Simulation summary

Formula & Symmetry & System & Method & Remark & Result \\
\hline
Rb4CsH5 & R-3m & - & r2SCAN & - & computed direct gap E$_g$,dir 3.059 eV \\
trigonal GeSb$_4$Te$_7$ & - & +2.25% shear, axes [11$\bar{2}$0] and [1$\bar{1}$00] & r2SCAN-L & - & computed direct gap E$_g$,dir 0.292 eV \\
Ga$_3$AlP$_2$SbAs & P1 & under an applied pressure of 4 GPa & ωB97X & - & computed direct gap E$_g$,dir 5.370 eV \\
Ca2GeO4 & I4/mmm & at 16 GPa & vdW-DF-cx & - & computed direct gap E$_g$,dir 4.457 eV \\
ordered Mg$_{0.4}$Hg$_{0.6}$Te & I$\bar{4}$m2 & -0.8% isotropic strain within the (001) plane & HSE06 & - & computed direct gap E$_g$,dir 1.054 eV; elastic strain energy 0.651 meV per atom; average in-plane stress (tensile positive) -0.344 GPa \\
TlH$_2$N & P2$_1$/m & (001) plane strained biaxially by +1.5%, remaining dimensions unchanged & mBJ & doubtful: a control may not isolate what it is meant to, or may not be quite as described & computed direct gap E$_g$,dir 2.012 eV \\
K$_2$LiGaF$_6$ & Fm$\bar{3}$m & - & vdW-DF3-opt2 & - & computed direct gap E$_g$,dir 6.266 eV \\
SrCa4O5 & C2/m & - & HSE06 & - & computed direct gap E$_g$,dir 5.473 eV \\
high-temperature BaSiO$_3$ & - & - & HSE06 & - & computed direct gap E$_g$,dir 6.523 eV; median ħω of optical transitions 13.19 eV \\
Ca$_2$AsH & P4/nmm & with the lattice vectors of Ca$_2$SbH & PBE0 & - & computed direct gap E$_g$,dir 3.039 eV \\
Al$_2$InGaN$_4$ & #12 & +1.5% uniaxial deformation along [001], cell otherwise fixed & WC & - & computed direct gap E$_g$,dir 2.104 eV \\
Sr$_2$CdSb$_2$ & Cmc2$_1$ & - & PBEsol & - & computed direct gap E$_g$,dir 0.681 eV \\